[r2SCAN with spin–orbit coupling] AsIrSe (Pca2₁, No. 29): carrier concentration n = p in the undoped material at 900 K = 3.6e+16 cm⁻³
[r2SCAN with spin–orbit coupling] cobalt phosphoselenide (CoPSe) (P2₁/c, No. 14) (remark: The undoped crystal's own electrons and holes change the coefficient by 10 μV/K or more up to 10¹⁹ per cm³ at 600 K and up to 10²⁰ at 900 K, and the second set's often at heavier doping and lower temperature too. Those values hang on the gap, and on giving electrons and holes the same relaxation time. r2SCAN usually makes a gap too narrow. HSE06 gives these bands a gap of 0.92 eV): carrier concentration n = p in the undoped material at 300 K = 1.3e+17 cm⁻³, carrier concentration n = p in the undoped material at 600 K = 5.8e+18 cm⁻³, carrier concentration n = p in the undoped material at 900 K = 2.8e+19 cm⁻³
[r2SCAN with spin–orbit coupling] AuCu₃S₂ (P1, No. 1) (remark: The undoped crystal's own electrons and holes change the coefficient by 10 μV/K or more up to 10¹⁸ per cm³ at 600 K and up to 10¹⁹ at 900 K, and the second set's often at heavier doping and lower temperature too. Those values, of which some even have their sign reversed, hang on the gap, and on giving electrons and holes the same relaxation time. r2SCAN usually makes a gap too narrow. HSE06 gives these bands a gap of 1.12 eV): carrier concentration n = p in the undoped material at 300 K = 9.7e+14 cm⁻³, carrier concentration n = p in the undoped material at 600 K = 3.7e+17 cm⁻³, carrier concentration n = p in the undoped material at 900 K = 3.8e+18 cm⁻³
[r2SCAN with spin–orbit coupling] Mg2Si (Pnma) (remark: The undoped crystal's own electrons and holes change the coefficient by 10 μV/K or more up to 10²¹ per cm³ at 300 K, up to 10²¹ at 600 K and up to 10²¹ at 900 K, and the second set's often at heavier doping and lower temperature too. Those values hang on the overlap, and on giving electrons and holes the same relaxation time. r2SCAN can close a real gap): carrier concentration n = p in the undoped material at 300 K = 6e+20 cm⁻³, carrier concentration n = p in the undoped material at 600 K = 6.4e+20 cm⁻³, carrier concentration n = p in the undoped material at 900 K = 7.1e+20 cm⁻³
[HSE06 with spin–orbit coupling] delta′-niobium nitride (P6₃/mmc, No. 194): carrier concentration n = p in the undoped material at 300 K = 2.2e+21 cm⁻³, carrier concentration n = p in the undoped material at 600 K = 2.2e+21 cm⁻³, carrier concentration n = p in the undoped material at 900 K = 2.3e+21 cm⁻³
[r2SCAN with spin–orbit coupling] bismuth dioxide (BiO₂) (C2/c, No. 15): carrier concentration n = p in the undoped material at 900 K = 2.2e+16 cm⁻³
[HSE06 with spin–orbit coupling] ordered Ge₀.₄₃₇₅Si₀.₅₆₂₅ (Pm, No. 6): carrier concentration n = p in the undoped material at 600 K = 4.1e+15 cm⁻³, carrier concentration n = p in the undoped material at 900 K = 1.9e+17 cm⁻³
[r2SCAN with spin–orbit coupling] molybdenum ditelluride (MoTe₂) (P6̄m2, No. 187) (remark: The undoped crystal's own electrons and holes change the coefficient by 10 μV/K or more up to 10¹⁹ per cm³ at 900 K, and the second set's often at heavier doping and lower temperature too. Those values hang on the gap, and on giving electrons and holes the same relaxation time. r2SCAN usually makes a gap too narrow. HSE06 gives these bands a gap of 1.17 eV): carrier concentration n = p in the undoped material at 600 K = 3.2e+16 cm⁻³, carrier concentration n = p in the undoped material at 900 K = 1.4e+18 cm⁻³
[HSE06 with spin–orbit coupling] zinc-blende boron phosphide (F4̄3m, No. 216): carrier concentration n = p in the undoped material at 900 K = 6.2e+14 cm⁻³
[r2SCAN with spin–orbit coupling] BaCd₂Ge₂ (I4/mmm, No. 139) (remark: The undoped crystal's own electrons and holes change the coefficient by 10 μV/K or more up to 10²¹ per cm³ at 300 K, up to 10²¹ at 600 K and up to 10²¹ at 900 K, and the second set's often at heavier doping and lower temperature too. Those values, of which some even have their sign reversed, hang on the overlap, and on giving electrons and holes the same relaxation time. r2SCAN can close a real gap): carrier concentration n = p in the undoped material at 300 K = 6.3e+20 cm⁻³, carrier concentration n = p in the undoped material at 600 K = 6.9e+20 cm⁻³, carrier concentration n = p in the undoped material at 900 K = 8e+20 cm⁻³
[HSE06 with spin–orbit coupling] mercury indium sulfide (HgIn₂S₄) (Fd3̄m, No. 227): carrier concentration n = p in the undoped material at 900 K = 1.1e+16 cm⁻³
[r2SCAN with spin–orbit coupling] cubic K₂O₃Sn₂: carrier concentration n = p in the undoped material at 900 K = 7.7e+15 cm⁻³